Simulation summary

Formula & Symmetry & Method & Formation energy [eV atom⁻¹] \\
\hline
monoclinic Zn$_3$V$_4$Y$_2$N$_3$ & C2/c, No. 15 & r2SCAN & -0.9 \\
monoclinic C$_{10}$H$_{12}$N$_2$O$_5$S & P2$_1$, No. 4 & r²SCAN+rVV10 & -0.4 \\
orthorhombic IrNiYLa & Amm2, No. 38 & r2SCAN & -0.6 \\
NaCo2InF8 & Cmmm & r²SCAN+U & -2.6 \\
YAgTe2 & P21/c & r²SCAN+rVV10 & -1.0 \\
monoclinic BiIn$_4$Te$_2$ & C2/m, No. 12 & r²SCAN+rVV10 & -0.2 \\
cubic WAmRaKO$_6$ & F$\bar{4}$3m, No. 216 & r2SCAN & -2.8 \\
La6SbAs2S3 & C2/m & r²SCAN+rVV10 & -2.1 \\